{"compound": "YPdAl5", "space_group": "P4/mmm, No. 123", "system": "neutral H at an interstitial site (H_i), 28-atom simulation cell, with respect to the elemental phases", "method": "r2SCAN", "formation energy [eV]": 0.19}
{"compound": "W2Pt4Ni3", "system": "(100) film, about 8 Å thick (on the ordered crystal's own axes), with Co for the outermost Ni", "method": "PBEsol", "density of states within about 0.2 eV of the Fermi level [states/eV per atom]": 0.880, "spin polarisation near the Fermi level [%]": -34.56, "largest spin moment on one atom [μB]": 1.540}
{"compound": "stannite copper cadmium tin selenide", "method": "HSE06", "calculated gap between filled and empty levels [eV]": 0.633}
{"compound": "V2W3CN4", "space_group": "P3m1, No. 156", "system": "neutral vanadium-on-W antisite (site 3 of 3), 40-atom simulation cell", "method": "PBEsol", "remark": "doubtful: the average over energy may be far from the value at the Fermi level itself, and can even change the other way", "density of states within about 0.4 eV of the Fermi level [states/eV per atom]": 0.371}